Formula & Symmetry & System & Method & Band gap of the bands used, in HSE06 with spin-orbit coupling [eV] \\
\hline
La$_{2}$PdSe$_{3}$ & Pnma, #62 & - & r2SCAN's bands fitted to HSE06's (with spin-orbit coupling) & 0.74 \\
half-Heusler ThNiSn & - & - & r2SCAN's bands fitted to HSE06's (with spin-orbit coupling) & 0.18 \\
Cu$_{2}$ZnSiTe$_{4}$ & I$\bar{4}$, #82 & temperature: 600, bands: hse06, carriers: electrons, doping: 19 & r2SCAN's bands fitted to HSE06's (with spin-orbit coupling) & 1.08 \\
chalcopyrite silver aluminium telluride & - & - & r2SCAN's bands fitted to HSE06's (with spin-orbit coupling) & 1.94 \\